## AgInTe2 (010) (space group No. 33), film thickness 9.1 Å
DFT (r2SCAN) results
ionization potential (IP): 5.46 eV

## AgInSe2O8 (space group No. 12), neutral Se self-interstitial (Se_i), 36-atom supercell
r2SCAN+rVV10 results
calculated largest spacing between adjacent energy levels near the Fermi level: 1.427 eV
calculated HOMO-LUMO gap: 1.427 eV

## CuSbSnS4 (space group No. 74), neutral H interstitial (H_i), 28-atom supercell
DFT (r2SCAN) results
largest host-atom relaxation distance: 0.244 angstrom

## AgHg2AlTe4 (space group No. 121), Ga dopant on a Hg site (GaHg), site fraction 1/8
hybrid DFT (HSE06) results
calculated largest spacing between adjacent energy levels near the Fermi level: 0.534 eV
largest single-site spin moment (m_max): 0.082 Bohr magnetons

## NiCu3 (001) (space group No. 59), film thickness 17.2 Å
BEEF-vdW results
remark: doubtful: it includes the strain energy of another functional's geometry
surface formation energy: 1.43 J m⁻²

## HfTi4C2N3 (space group I4mm)
DFT (PBEsol) results
lowest optical phonon frequency at Γ (imaginary shown as negative): 121.1 cm-1

## RbScTe2 (space group P63/mmc), (11-20) surface, 8.5 Å film
DFT (PBEsol) results
electron affinity (EA): 3.07 eV

## SrLaRh2N2 (space group No. 115), C dopant on a N site (CN), site fraction 1/8
hybrid DFT (HSE06) results
D(E) averaged from about 0.4 eV below to about 0.4 eV above EF: 0.248 states/eV per atom

## SrRh2Ga2 (100) (space group No. 129), film thickness 6.5 Å
DFT (PBEsol) results
D(E) averaged from about 0.2 eV below to about 0.2 eV above EF: 0.469 states/eV per atom

## LaPdAl11 (space group No. 12)
DFT (PBEsol) results
D(E) averaged from about 0.4 eV below to about 0.4 eV above EF: 0.439 states/eV per atom

## PtNiF2 (space group R-3m)
optB86b-vdW results
D(E) averaged from about 0.2 eV below to about 0.2 eV above EF: 0.588 states/eV per atom
average vF: 3.556 10⁵ m/s
spin polarisation of the electronic states near the Fermi level: 0.90 %
largest single-site spin moment (m_max): 1.611 Bohr magnetons

## Pd7InBi2Te2 (space group I4/mmm), neutral Pd vacancy (10-fold site), 24-atom cell, from the pure elements
DFT-LDA results
remark: doubtful: it includes the strain energy of another functional's geometry
E_form: 1.27 eV

## Ca3Sc2HfAs6 (space group C2/m)
MACE-MPA-0 (machine-learned potential) results
formation energy: -1.15 eV/atom

## LaScC (space group No. 59), neutral Sc self-interstitial (Sc_i), 36-atom cell, chemical potentials of the pure elements
r2SCAN+SOC results
remark: doubtful: it includes the strain energy of another functional's geometry
E_form: 1.16 eV

## CrB-type YSi, Sn dopant on a Si site (SnSi), site fraction 1/16
r2SCAN+D3(BJ) results
D(E) averaged from about 0.4 eV below to about 0.4 eV above EF: 0.487 states/eV per atom

## Au13Ag3 (space group No. 38), neutral Ag-on-Au antisite defect (AgAu) (site 7 of 7), 32-atom supercell, Au-rich conditions
SevenNet-0 (machine-learned potential) results
E_form: 0.08 eV

## Ba2Pt3Ga (space group No. 25), neutral Ba vacancy (VBa) (next to 4 Ga and 8 Pt), 24-atom supercell
DFT (r2SCAN) results
D(E) averaged from about 0.4 eV below to about 0.4 eV above EF: 0.482 states/eV per atom

## AuAgIn4 (space group No. 123), Li dopant on an Ag site (LiAg), site fraction 1/4
SevenNet-0 (machine-learned potential) results
substitution energy E_sub: -0.18 eV

## Mn2InTaO6 (space group R3), N substituting for O (site 1 of 2), 1 in 24
DFT (r2SCAN) results
total magnetic moment per cell: 1 Bohr magnetons
largest single-site spin moment (m_max): 4.304 Bohr magnetons

## RhPtPd6 (space group No. 123)
DFT (PBEsol) results
D(E) averaged from about 0.4 eV below to about 0.4 eV above EF: 1.646 states/eV per atom

## ScZnIn (space group No. 186)
DFT (PBEsol) results
D(E) averaged from about 0.2 eV below to about 0.2 eV above EF: 0.280 states/eV per atom
Voigt–Reuss–Hill shear modulus: 55.26 GPa
E_Hill: 134.7 GPa
elastic stiffness coefficient c11: 162.3 GPa
elastic stiffness coefficient c12: 60.18 GPa
elastic stiffness coefficient c13: 41.29 GPa

## LuZn2 (space group Imma), (110) surface, 9.1 Å film
hybrid DFT (HSE06) results
calculated band gap: 0.00 eV

## CrIr3 (0001) (space group No. 194), film thickness 8.5 Å
DFT (PBEsol) results
net spin moment: 0.11 μB per atom

## Cd3Hg2SeTe4 (space group R3m), (11-20) surface, 6.8 Å film
DFT (r2SCAN) results
electron affinity (EA): 3.91 eV

## TaVAl6 (space group P4/mmm), Hf substituting for Ta, 1 in 4
DFT (r2SCAN) results
substitution energy E_sub: -0.05 eV

## Sb2SSeTe (space group No. 6)
HSE06+D3 results
average distance from Sb to its 6 nearest neighbors: 2.910 angstrom

## ZnAs2 (001) (space group No. 96), film thickness 4.8 Å
PBEsol+U results
remark: doubtful: it includes the strain energy of another functional's geometry
surface formation energy: 0.43 J m⁻²

## CaRuCoAs2 (100) (space group No. 119), film thickness 4.0 Å
hybrid DFT (HSE06) results
remark: doubtful: it includes the strain energy of another functional's geometry
surface formation energy: 1.05 J m⁻²

## Ni3GaTe2 (space group P63/mmc), sheet, 1 layer
HSE06+D3(BJ) results
D(E) averaged from about 0.2 eV below to about 0.2 eV above EF: 0.398 states/eV per atom

## InSeO3F (space group P-1), (100) surface, 8.2 Å film
DFT-LDA results
calculated min. direct gap: 3.268 eV

## Sr3BeN2O (space group No. 123)
r2SCAN+rVV10 results
calculated largest spacing between adjacent energy levels near the Fermi level: 1.491 eV
calculated HOMO-LUMO gap: 1.491 eV

## CaYZn10 (space group No. 47), Li dopant on a Zn site (LiZn) (site 2 of 5), site fraction 1/20
SevenNet-l3i5 (machine-learned potential) results
substitution energy E_sub: -0.07 eV